First-principles data

Within PBEsol on HSE06 geometries, an O vacancy (charge +2; 5.2 Å into the amorphous Al2O3 from the interface; nearest its centre are O at 1.6 Å, Al at 2.0 Å and Al at 2.1 Å) in a stack of all-amorphous Al2O3-on-In3GaZn2O8 stack (remark: atoms' shifts narrowly missed their lab check; one small model of the interface; includes a wider rearrangement of the stack) is found to have a defect-induced Al 2p BE shift in the initial-state approximation (one atom, 2.4 Å from the defect center) of 0.49 eV, a defect-induced O 1s BE shift in the initial-state approximation (one atom, 2.5 Å from the defect center) of 0.97 eV, a defect-induced O 1s BE shift in the initial-state approximation (one atom, 2.8 Å from the defect center) of 0.56 eV, a change in O 1s binding energy on introducing the defect (initial-state model, 2-atom average at 2.9 Å from the defect centre) of 0.72 eV, a defect-induced O 1s BE shift in the initial-state approximation (one atom, 3.1 Å from the defect center) of 0.60 eV and a defect-induced O 1s BE shift in the initial-state approximation (one atom, 3.2 Å from the defect center) of 0.28 eV.